{"compound": "palladium silver telluride (PdAg2Te)", "space_group": "#63", "method": "MACE-MPA-0 (machine-learned potential)", "remark": "without LO-TO splitting", "maximum zone-center phonon frequency (no LO-TO splitting) [cm^-1]": 206}
{"compound": "MgCo4Zn3", "space_group": "P4/mmm", "method": "MACE-MPA-0 (machine-learned potential)", "remark": "doubtful: it relaxed to a cell whose proportions differ from the given one's by over 8%; without LO-TO splitting", "maximum zone-center phonon frequency (no LO-TO splitting) [cm^-1]": 323}
{"compound": "zirconium cobalt phosphide (ZrCo2P2)", "space_group": "#139", "method": "DFT (PBEsol)", "remark": "without LO-TO splitting", "maximum zone-center phonon frequency (no LO-TO splitting) [cm^-1]": 486}
{"compound": "LiMg2La", "space_group": "Fm-3m", "method": "SevenNet-0 (machine-learned potential)", "remark": "without LO-TO splitting", "maximum zone-center phonon frequency (no LO-TO splitting) [cm^-1]": 174}
{"compound": "Os-Rh compound Os4Rh5", "space_group": "#139", "method": "DFT (PBEsol)", "remark": "without LO-TO splitting", "maximum zone-center phonon frequency (no LO-TO splitting) [cm^-1]": 237}
{"compound": "C2H12Ga2N2", "space_group": "#14", "system": "under an applied pressure of 8 GPa", "method": "rVV10", "remark": "without LO-TO splitting", "maximum zone-center phonon frequency (no LO-TO splitting) [cm^-1]": 3288}
{"compound": "Zr-Zn-Ga compound Zr2Zn3Ga", "space_group": "#69", "method": "MACE-MPA-0 (machine-learned potential)", "remark": "without LO-TO splitting", "maximum zone-center phonon frequency (no LO-TO splitting) [cm^-1]": 241}
{"compound": "C4H6Cl10Si4", "space_group": "P-1", "system": "at 8 GPa", "method": "HSE06+D3(BJ)", "remark": "without LO-TO splitting", "maximum zone-center phonon frequency (no LO-TO splitting) [cm^-1]": 3166}